{"compound": "Ta5MoIr6", "space_group": "Amm2", "system": "far pair", "method": "HSE12+SOC", "density of states within about 0.4 eV of the Fermi energy [states/eV per atom]": 0.532}